CsCl-type FeCo / DFT-r2SCAN / Fe 3d contribution to N(EF) in states per eV per Fe atom: 0.32 / Co 3d contribution to N(EF) in states per eV per Co atom: 0.13
Ba4Zn2Ga3 in C2/m / DFT-r2SCAN / Ba 5d contribution to N(EF) in states per eV per Ba atom: 0.89 / Zn 3d contribution to N(EF) in states per eV per Zn atom: 0.014 / Ga 4s contribution to N(EF) in states per eV per Ga atom: 0.034 / Ga 4p contribution to N(EF) in states per eV per Ga atom: 0.53
Y2Rh2Cu15 in R-3m / DFT-r2SCAN / Y 4d contribution to N(EF) in states per eV per Y atom: 0.54 / Rh 4d contribution to N(EF) in states per eV per Rh atom: 0.93 / Cu 3d contribution to N(EF) in states per eV per Cu atom: 0.12
platinum ditelluride in Cmcm / r²SCAN+rVV10 / Pt 5d contribution to N(EF) in states per eV per Pt atom: 0.22 / Te 5s contribution to N(EF) in states per eV per Te atom: 0.025 / Te 5p contribution to N(EF) in states per eV per Te atom: 0.32
La2Cu7In3 in P2/m / DFT-r2SCAN / La 5d contribution to N(EF) in states per eV per La atom: 0.93 / La 4f contribution to N(EF) in states per eV per La atom: 0.10 / Cu 3d contribution to N(EF) in states per eV per Cu atom: 0.11 / In 5s contribution to N(EF) in states per eV per In atom: 0.040 / In 5p contribution to N(EF) in states per eV per In atom: 0.56
Y3Pd2Ag3 in P-62m / DFT-r2SCAN / Y 4d contribution to N(EF) in states per eV per Y atom: 1.15 / Pd 4d contribution to N(EF) in states per eV per Pd atom: 0.12 / Ag 4d contribution to N(EF) in states per eV per Ag atom: 0.047
La2Zn3InGa4 in P-4m2 / DFT-r2SCAN / La 5d contribution to N(EF) in states per eV per La atom: 0.42 / La 4f contribution to N(EF) in states per eV per La atom: 0.10 / Zn 3d contribution to N(EF) in states per eV per Zn atom: 0.012 / In 5s contribution to N(EF) in states per eV per In atom: 0.025 / In 5p contribution to N(EF) in states per eV per In atom: 0.13 / Ga 4s contribution to N(EF) in states per eV per Ga atom: 0.048
BaPtAuSn2 in P4/nmm / DFT-r2SCAN / Ba 5d contribution to N(EF) in states per eV per Ba atom: 0.53 / Pt 5d contribution to N(EF) in states per eV per Pt atom: 0.24 / Au 5d contribution to N(EF) in states per eV per Au atom: 0.11 / Sn 5s contribution to N(EF) in states per eV per Sn atom: 0.045 / Sn 5p contribution to N(EF) in states per eV per Sn atom: 0.55
TiNb4Mn5 in P4/mmm / DFT-r2SCAN / Ti 3d contribution to N(EF) in states per eV per Ti atom: 0.18 / Nb 4d contribution to N(EF) in states per eV per Nb atom: 0.15 / Mn 3d contribution to N(EF) in states per eV per Mn atom: 0.39
YNiCu11 in C2/m / DFT-r2SCAN / Y 4d contribution to N(EF) in states per eV per Y atom: 0.71 / Ni 3d contribution to N(EF) in states per eV per Ni atom: 0.60 / Cu 3d contribution to N(EF) in states per eV per Cu atom: 0.11
ZrPd9Au2 in P4/mmm / DFT-r2SCAN / Zr 4d contribution to N(EF) in states per eV per Zr atom: 0.28 / Pd 4d contribution to N(EF) in states per eV per Pd atom: 0.80 / Au 5d contribution to N(EF) in states per eV per Au atom: 0.15
Sr3Au3Sn2 in Cmcm / DFT-r2SCAN / Sr 4d contribution to N(EF) in states per eV per Sr atom: 0.58 / Au 5d contribution to N(EF) in states per eV per Au atom: 0.094 / Sn 5s contribution to N(EF) in states per eV per Sn atom: 0.035 / Sn 5p contribution to N(EF) in states per eV per Sn atom: 0.71
Pd3In2S2 in R-3m / DFT-r2SCAN / Pd 4d contribution to N(EF) in states per eV per Pd atom: 0.37 / In 5s contribution to N(EF) in states per eV per In atom: 0.17 / In 5p contribution to N(EF) in states per eV per In atom: 0.12 / S 3p contribution to N(EF) in states per eV per S atom: 0.40
Ru2ZrAl in P4/mmm / DFT-r2SCAN / Ru 4d contribution to N(EF) in states per eV per Ru atom: 0.46 / Zr 4d contribution to N(EF) in states per eV per Zr atom: 0.34 / Al 3p contribution to N(EF) in states per eV per Al atom: 0.29
ordered Hf0.5Zr0.5B2 in Pmmm / DFT-r2SCAN / Hf 5d contribution to N(EF) in states per eV per Hf atom: 0.18 / Zr 4d contribution to N(EF) in states per eV per Zr atom: 0.21 / B 2p contribution to N(EF) in states per eV per B atom: 0.036
RhPd4Ag in Fddd / DFT-r2SCAN / Rh 4d contribution to N(EF) in states per eV per Rh atom: 1.20 / Pd 4d contribution to N(EF) in states per eV per Pd atom: 0.61 / Ag 4d contribution to N(EF) in states per eV per Ag atom: 0.15